We ran GGA-PBEsol on LaNbSe4 (I4_1/a, #88) and found that its volume is 27.5 Å³ per atom.
We ran LDA on CsSbSTe (R3m, #160) (remark: without LO-TO splitting) and found that its highest zone-center phonon is 217 cm⁻¹.
We ran SevenNet-0 (machine-learned potential) on Cd2Mg3ZnTe6 (P1, #1) and found that its volume is 34.2 Å³ per atom.
When InY2Ag (P4/mmm) is calculated with GGA-PBEsol, the bulk modulus is 70 GPa.
We ran r2SCAN+D3(BJ) on SrCdSi (I-4m2, #119) and found that its volume is 26.1 Å³ per atom.
When Gd2La2O3N (Pm) is calculated with HSE, the density of states within about 0.4 eV of the Fermi level is 0.249 states/eV per atom, the spin polarisation near the Fermi level is -1.14 % and the largest spin moment on one atom is 6.974 μB.
When TeO2 (C2, #5) ((100)-plane biaxial strain: +3%) is calculated with GGA-PBEsol (remark: doubtful: it relaxed to a cell whose proportions differ from the given one's by over 8%), the static dielectric constant is 24.1. In experiments on unstrained TeO2 (P41212), the static permittivity is 23.4 (single crystal, 298 K).
We ran HSE on Cu6InGa (P-6m2, #187) (remark: doubtful: it includes the strain energy of another functional's geometry) and found that its formation energy is -0.07 eV per atom.